Relaxed structures from a DFT study of N on B's site at the perfect screw dislocation in BN (F-43m)

They can include metastable forms and reference structures, such as a clean host or a free molecule. Learned potentials proposed many of the starting structures, and made any amorphous part.

The defect in the perfect supercell (B287N289, charge -2), relaxed in r2SCAN:
576
Lattice="13.2641 -12.5055 0 13.2641 12.5055 0 0 0 10.2107" pbc="T T T"
N 13.259 -10.941 0.001
B 14.729 -10.422 0.001
N 10.311 -8.85 0.002
N 14.724 -8.862 0.002
B 11.782 -8.335 0.001
B 16.199 -8.339 0
N 7.365 -6.767 0.001
N 11.779 -6.772 0.002
N 16.184 -6.784 0.004
B 13.253 -6.254 0.002
B 8.838 -6.249 0.001
N 8.837 -4.685 0.001
N 13.247 -4.692 0.003
N 17.601 -4.695 0.037
B 5.894 -4.163 0.001
B 10.311 -4.166 0.001
B 14.723 -4.174 0.004
N 5.894 -2.601 0.001
N 10.313 -2.604 0.001
N 14.728 -2.608 0.002
N 23.59 -2.605 0.001
B 2.946 -2.082 0.001
B 7.367 -2.079 0.001
B 11.789 -2.086 0.001
B 16.212 -2.091 0
N 2.946 -0.52 0.001
N 7.368 -0.519 0.001
N 11.791 -0.525 0.001
N 16.209 -0.522 0.001
N 20.618 -0.475 0.019
N 25.056 -0.516 0.001
B 4.418 0.005 0.001
B 8.843 0.004 0.001
B 13.267 -0.004 0.001
B 17.69 -0.003 -0.001
B 26.521 -0.001 0.001
N 4.417 1.563 0.001
N 8.845 1.562 0.001
N 13.268 1.559 0.001
N 17.685 1.568 0.002
N 22.104 1.581 0.003
B 5.893 2.092 0.001
B 10.322 2.081 0.002
B 14.742 2.081 0.001
B 19.159 2.09 0.002
B 23.575 2.089 0
N 5.89 3.645 0.001
N 10.329 3.631 0.005
N 14.744 3.645 0.001
N 19.157 3.657 0.002
B 7.367 4.186 -0.001
B 11.797 4.162 0.003
B 16.215 4.168 0.001
B 20.63 4.174 0.001
N 7.37 5.734 0.006
N 11.809 5.722 0.005
N 16.217 5.733 0.001
B 13.273 6.25 0.003
B 17.686 6.256 0.001
N 13.283 7.813 0.004
N 17.688 7.82 0.001
B 10.366 8.335 0.011
B 14.743 8.336 0.002
N 14.742 9.901 0.001
N 8.998 7.743 0.062
B 21.388 -4.17 1.235
B 12.519 -10.423 1.277
N 12.518 -8.858 1.278
N 16.941 -8.859 1.277
B 9.574 -8.334 1.278
B 13.991 -8.338 1.278
N 9.572 -6.769 1.278
N 13.985 -6.777 1.28
N 18.415 -6.775 1.276
B 11.045 -6.252 1.278
B 15.461 -6.255 1.279
B 6.63 -6.248 1.277
N 6.63 -4.684 1.277
N 11.044 -4.688 1.278
N 15.442 -4.693 1.29
N 19.903 -4.694 1.257
B 8.102 -4.164 1.277
B 12.519 -4.17 1.279
B 16.919 -4.177 1.284
N 3.686 -2.602 1.277
N 8.103 -2.602 1.277
N 12.521 -2.607 1.278
N 16.937 -2.606 1.281
N 21.379 -2.611 1.262
B 5.157 -2.079 1.277
B 9.578 -2.082 1.277
B 14 -2.088 1.278
B 18.429 -2.091 1.263
B 22.842 -2.095 1.264
N 0.737 -0.52 1.278
N 5.157 -0.518 1.277
N 9.579 -0.521 1.277
N 14.001 -0.524 1.277
N 18.419 -0.516 1.279
N 22.843 -0.519 1.275
B 2.206 0.002 1.277
B 6.631 0.006 1.277
B 11.056 -0.002 1.277
B 15.479 -0.005 1.277
B 19.896 0.01 1.275
B 24.31 -0.004 1.274
N 2.206 1.563 1.277
N 6.631 1.564 1.277
N 11.059 1.555 1.278
N 15.477 1.562 1.277
N 19.89 1.58 1.284
N 24.313 1.566 1.277
B 3.681 2.088 1.277
B 8.107 2.089 1.276
B 12.532 2.079 1.278
B 16.952 2.082 1.277
B 21.366 2.089 1.277
N 8.11 3.642 1.278
N 12.537 3.64 1.279
N 16.951 3.649 1.278
N 21.366 3.656 1.279
B 5.157 4.176 1.273
B 9.591 4.157 1.285
B 14.007 4.165 1.278
B 18.422 4.172 1.278
N 9.604 5.692 1.294
N 14.012 5.728 1.279
N 18.423 5.737 1.277
B 11.066 6.241 1.283
B 6.64 6.258 1.264
B 15.48 6.252 1.278
N 11.097 7.808 1.293
N 15.484 7.816 1.278
B 12.544 8.332 1.285
B 16.95 8.34 1.277
N 12.535 9.899 1.278
B 13.999 10.421 1.277
B 17.687 -6.251 2.55
B 19.172 -4.175 2.537
N 19.163 -2.61 2.548
B 20.641 -2.097 2.539
B 22.105 -0.007 2.55
B 8.854 6.242 2.548
N 8.857 7.805 2.546
N 13.259 -10.942 2.554
B 14.732 -10.42 2.553
N 10.31 -8.856 2.554
N 14.73 -8.859 2.554
B 11.782 -8.338 2.554
B 16.208 -8.335 2.553
N 7.365 -6.768 2.554
N 11.779 -6.774 2.554
N 16.203 -6.776 2.554
B 13.254 -6.254 2.555
B 8.837 -6.25 2.554
N 8.837 -4.686 2.553
N 13.248 -4.691 2.557
N 17.681 -4.693 2.554
B 5.894 -4.164 2.553
B 10.31 -4.167 2.554
B 14.725 -4.173 2.557
N 5.894 -2.601 2.553
N 10.312 -2.605 2.553
N 14.731 -2.607 2.556
N 23.587 -2.61 2.553
B 2.947 -2.081 2.554
B 7.367 -2.079 2.553
B 11.789 -2.086 2.554
B 16.214 -2.089 2.553
N 2.947 -0.519 2.554
N 7.368 -0.519 2.553
N 11.791 -0.525 2.553
N 16.21 -0.522 2.555
N 20.634 -0.522 2.553
N 25.054 -0.522 2.553
B 4.419 0.005 2.553
B 8.843 0.003 2.553
B 13.267 -0.004 2.553
B 17.69 -0.005 2.552
B 26.523 -0.002 2.553
N 4.419 1.565 2.553
N 8.845 1.56 2.554
N 13.269 1.558 2.553
N 17.685 1.565 2.555
N 22.104 1.566 2.553
B 5.895 2.091 2.553
B 10.322 2.078 2.556
B 14.743 2.08 2.553
B 19.159 2.087 2.555
B 23.574 2.082 2.553
N 5.895 3.647 2.553
N 10.329 3.63 2.559
N 14.744 3.644 2.554
N 19.157 3.655 2.556
B 7.373 4.173 2.551
B 11.799 4.161 2.556
B 16.215 4.167 2.554
B 20.63 4.172 2.554
N 7.375 5.727 2.554
N 11.808 5.721 2.558
N 16.218 5.732 2.554
B 13.274 6.248 2.556
B 17.687 6.256 2.553
N 13.283 7.812 2.558
N 17.689 7.82 2.553
B 10.327 8.329 2.551
B 14.745 8.336 2.556
N 14.743 9.901 2.554
B 11.789 10.416 2.552
B 12.52 -10.423 3.83
N 12.519 -8.858 3.83
N 16.944 -8.858 3.83
B 9.573 -8.337 3.83
B 13.994 -8.337 3.83
N 9.572 -6.771 3.83
N 13.991 -6.775 3.83
N 18.422 -6.776 3.83
B 11.045 -6.252 3.83
B 15.471 -6.253 3.83
B 6.63 -6.248 3.83
N 6.63 -4.684 3.83
N 11.042 -4.689 3.83
N 15.466 -4.692 3.83
N 19.902 -4.694 3.83
B 8.102 -4.164 3.83
B 12.517 -4.17 3.83
B 16.955 -4.174 3.83
B 21.38 -4.179 3.83
N 3.687 -2.602 3.83
N 8.103 -2.602 3.83
N 12.521 -2.607 3.83
N 16.948 -2.608 3.83
N 21.376 -2.613 3.83
B 5.157 -2.079 3.83
B 9.578 -2.082 3.83
B 14 -2.087 3.83
B 18.432 -2.094 3.83
B 22.845 -2.094 3.83
N 0.736 -0.521 3.83
N 5.157 -0.518 3.83
N 9.579 -0.522 3.83
N 14 -0.524 3.83
N 18.424 -0.524 3.83
N 22.844 -0.523 3.83
B 2.207 0.002 3.83
B 6.631 0.006 3.83
B 11.056 -0.004 3.83
B 15.478 -0.004 3.83
B 19.901 -0.009 3.83
B 24.313 -0.005 3.83
N 2.207 1.564 3.83
N 6.632 1.564 3.83
N 11.06 1.553 3.83
N 15.477 1.562 3.83
N 19.895 1.566 3.83
N 24.313 1.563 3.83
B 3.682 2.088 3.83
B 8.108 2.087 3.83
B 12.533 2.078 3.83
B 16.952 2.082 3.83
B 21.367 2.081 3.83
N 8.111 3.643 3.83
N 12.538 3.638 3.83
N 16.951 3.649 3.83
N 21.366 3.651 3.83
B 5.16 4.173 3.83
B 9.588 4.163 3.83
B 14.008 4.164 3.83
B 18.422 4.172 3.83
N 9.592 5.721 3.83
N 14.014 5.727 3.83
N 18.423 5.737 3.83
B 11.062 6.246 3.83
B 6.641 6.252 3.83
B 15.481 6.252 3.83
N 11.067 7.808 3.83
N 15.486 7.816 3.83
B 12.535 8.332 3.83
B 16.952 8.34 3.83
N 12.533 9.897 3.83
B 14 10.42 3.83
N 13.259 -10.942 5.106
B 14.732 -10.42 5.106
N 10.31 -8.856 5.106
N 14.73 -8.859 5.106
B 11.782 -8.338 5.106
B 16.208 -8.335 5.107
N 7.365 -6.768 5.105
N 11.779 -6.774 5.105
N 16.203 -6.776 5.105
B 13.254 -6.254 5.104
B 17.687 -6.251 5.11
B 8.837 -6.25 5.106
N 8.837 -4.686 5.106
N 13.248 -4.691 5.102
N 17.681 -4.693 5.105
B 5.894 -4.164 5.106
B 10.31 -4.167 5.106
B 14.725 -4.173 5.102
B 19.172 -4.175 5.122
N 5.894 -2.601 5.106
N 10.312 -2.605 5.106
N 14.731 -2.607 5.104
N 19.163 -2.61 5.111
N 23.587 -2.61 5.106
B 2.947 -2.081 5.106
B 7.367 -2.079 5.106
B 11.789 -2.086 5.106
B 16.214 -2.089 5.107
B 20.641 -2.097 5.121
N 2.947 -0.519 5.106
N 7.368 -0.519 5.106
N 11.791 -0.525 5.106
N 16.21 -0.522 5.105
N 20.634 -0.522 5.107
N 25.054 -0.522 5.106
B 4.419 0.005 5.106
B 8.843 0.003 5.106
B 13.267 -0.004 5.106
B 17.69 -0.005 5.107
B 22.105 -0.007 5.11
B 26.523 -0.002 5.106
N 4.419 1.565 5.106
N 8.845 1.56 5.106
N 13.269 1.558 5.106
N 17.685 1.565 5.105
N 22.104 1.566 5.106
B 5.895 2.091 5.107
B 10.322 2.078 5.104
B 14.743 2.08 5.106
B 19.159 2.087 5.104
B 23.574 2.082 5.107
N 5.895 3.647 5.106
N 10.328 3.63 5.101
N 14.744 3.644 5.106
N 19.157 3.655 5.104
B 7.373 4.173 5.108
B 11.799 4.161 5.104
B 16.215 4.167 5.106
B 20.63 4.172 5.105
N 7.375 5.727 5.106
N 11.808 5.721 5.102
N 16.218 5.732 5.106
B 8.854 6.242 5.111
B 13.274 6.248 5.104
B 17.687 6.256 5.106
N 8.857 7.806 5.114
N 13.283 7.812 5.101
N 17.689 7.82 5.106
B 10.327 8.329 5.109
B 14.745 8.336 5.104
N 14.743 9.901 5.105
B 11.789 10.416 5.108
B 12.519 -10.423 6.383
N 12.518 -8.858 6.381
N 16.941 -8.859 6.382
B 9.574 -8.334 6.382
B 13.991 -8.338 6.382
N 9.572 -6.769 6.382
N 13.985 -6.777 6.38
N 18.415 -6.775 6.383
B 11.045 -6.252 6.382
B 15.461 -6.255 6.38
B 6.63 -6.248 6.382
N 6.63 -4.684 6.382
N 11.044 -4.688 6.381
N 15.441 -4.693 6.37
N 19.903 -4.694 6.403
B 8.102 -4.164 6.382
B 12.519 -4.17 6.381
B 16.919 -4.177 6.375
B 21.388 -4.17 6.425
N 3.686 -2.602 6.382
N 8.103 -2.602 6.382
N 12.521 -2.607 6.382
N 16.937 -2.606 6.379
N 21.379 -2.611 6.398
B 5.157 -2.079 6.382
B 9.578 -2.082 6.382
B 14 -2.088 6.382
B 18.429 -2.091 6.396
B 22.842 -2.095 6.396
N 0.737 -0.52 6.382
N 5.157 -0.518 6.382
N 9.579 -0.521 6.382
N 14.001 -0.524 6.382
N 18.419 -0.516 6.38
N 22.843 -0.519 6.384
B 2.206 0.002 6.382
B 6.631 0.006 6.382
B 11.056 -0.002 6.382
B 15.479 -0.005 6.383
B 19.896 0.01 6.385
B 24.31 -0.004 6.385
N 2.206 1.563 6.382
N 6.631 1.564 6.382
N 11.059 1.555 6.381
N 15.477 1.562 6.382
N 19.89 1.58 6.375
N 24.313 1.566 6.382
B 3.681 2.088 6.383
B 8.107 2.089 6.383
B 12.532 2.079 6.382
B 16.952 2.082 6.382
B 21.366 2.089 6.382
N 8.11 3.642 6.381
N 12.537 3.64 6.381
N 16.951 3.649 6.382
N 21.366 3.656 6.381
B 5.157 4.176 6.386
B 9.591 4.157 6.375
B 14.007 4.165 6.382
B 18.422 4.172 6.382
N 9.604 5.692 6.365
N 14.012 5.728 6.381
N 18.423 5.737 6.382
B 11.066 6.241 6.377
B 6.64 6.258 6.396
B 15.48 6.252 6.382
N 11.097 7.808 6.367
N 15.484 7.816 6.381
B 12.544 8.332 6.375
B 16.95 8.34 6.382
N 12.535 9.899 6.381
B 13.999 10.421 6.382
N 17.601 -4.695 7.622
N 20.618 -0.475 7.64
N 8.997 7.743 7.599
B 10.366 8.335 7.649
N 13.259 -10.941 7.658
B 14.729 -10.422 7.659
N 10.311 -8.85 7.658
N 14.724 -8.862 7.658
B 11.782 -8.335 7.658
B 16.199 -8.339 7.659
N 7.365 -6.767 7.658
N 11.779 -6.772 7.658
N 16.184 -6.784 7.655
B 13.253 -6.254 7.658
B 17.663 -6.255 7.662
B 8.838 -6.249 7.658
N 8.837 -4.685 7.659
N 13.247 -4.692 7.657
B 5.894 -4.163 7.659
B 10.311 -4.166 7.658
B 14.723 -4.174 7.656
B 19.111 -4.179 7.698
N 5.894 -2.601 7.659
N 10.313 -2.604 7.659
N 14.728 -2.608 7.657
N 19.145 -2.599 7.665
N 23.59 -2.605 7.659
B 2.946 -2.082 7.659
B 7.367 -2.079 7.659
B 11.789 -2.086 7.659
B 16.212 -2.091 7.659
B 20.649 -2.083 7.71
N 2.946 -0.52 7.659
N 7.368 -0.519 7.659
N 11.791 -0.525 7.659
N 16.209 -0.522 7.658
N 25.056 -0.516 7.658
B 4.418 0.005 7.659
B 8.843 0.004 7.659
B 13.267 -0.004 7.659
B 17.69 -0.003 7.66
B 22.1 0.008 7.664
B 26.521 -0.001 7.659
N 4.417 1.563 7.658
N 8.845 1.562 7.659
N 13.268 1.559 7.659
N 17.685 1.568 7.658
N 22.104 1.581 7.656
B 5.893 2.093 7.659
B 10.322 2.081 7.657
B 14.742 2.081 7.659
B 19.159 2.09 7.658
B 23.575 2.089 7.659
N 5.89 3.645 7.659
N 10.329 3.631 7.655
N 14.744 3.645 7.659
N 19.157 3.657 7.658
B 7.367 4.187 7.661
B 11.797 4.162 7.657
B 16.215 4.168 7.659
B 20.63 4.174 7.658
N 7.37 5.734 7.653
N 11.809 5.722 7.655
N 16.217 5.733 7.659
B 8.87 6.236 7.669
B 13.273 6.25 7.657
B 17.686 6.256 7.659
N 13.283 7.813 7.656
N 17.688 7.82 7.659
B 14.743 8.336 7.658
N 14.742 9.901 7.658
B 11.782 10.421 7.662
B 12.521 -10.417 8.935
N 12.519 -8.854 8.935
N 16.928 -8.874 8.935
B 9.574 -8.332 8.935
B 13.99 -8.338 8.935
N 9.573 -6.768 8.935
N 13.983 -6.777 8.935
N 18.373 -6.818 8.935
B 11.045 -6.251 8.935
B 15.458 -6.257 8.935
B 6.63 -6.248 8.935
B 19.872 -6.191 8.935
N 19.519 -4.762 8.935
N 6.63 -4.684 8.935
N 11.044 -4.688 8.935
N 15.442 -4.695 8.935
N 21.522 -4.698 8.936
B 8.102 -4.164 8.935
B 12.519 -4.17 8.935
B 16.921 -4.18 8.935
N 3.686 -2.602 8.935
N 8.103 -2.602 8.935
N 12.521 -2.607 8.935
N 16.933 -2.608 8.935
N 21.369 -2.386 8.935
B 5.156 -2.079 8.935
B 9.578 -2.081 8.935
B 14 -2.089 8.935
B 18.427 -2.093 8.935
B 22.791 -2.077 8.935
N 0.735 -0.521 8.935
N 5.157 -0.518 8.935
N 9.579 -0.521 8.935
N 14 -0.524 8.935
N 18.417 -0.512 8.935
N 22.865 -0.476 8.935
B 2.204 0 8.935
B 6.631 0.007 8.935
B 11.056 -0.002 8.935
B 15.479 -0.005 8.935
B 19.898 0.01 8.935
B 24.311 0.013 8.935
N 2.202 1.559 8.935
N 6.631 1.565 8.935
N 11.059 1.556 8.935
N 15.477 1.562 8.935
N 19.891 1.583 8.935
N 24.32 1.579 8.935
B 3.674 2.083 8.935
B 8.106 2.093 8.935
B 12.532 2.08 8.935
B 16.952 2.083 8.935
B 21.366 2.092 8.935
N 8.11 3.648 8.935
N 12.536 3.641 8.935
N 16.951 3.65 8.935
N 21.366 3.659 8.935
B 5.137 4.168 8.935
B 9.596 4.159 8.935
B 14.006 4.165 8.935
B 18.422 4.172 8.935
N 9.622 5.692 8.935
N 14.011 5.728 8.935
N 18.422 5.737 8.935
B 11.072 6.24 8.935
B 15.479 6.253 8.935
N 11.097 7.808 8.935
N 15.483 7.816 8.935
B 12.543 8.332 8.935
B 16.95 8.34 8.935
N 12.535 9.9 8.935
B 13.997 10.421 8.935
B 17.663 -6.255 10.208
B 19.111 -4.178 10.172
N 19.145 -2.599 10.205
B 20.649 -2.083 10.161
B 22.1 0.008 10.206
B 8.87 6.236 10.2
B 11.782 10.421 10.208
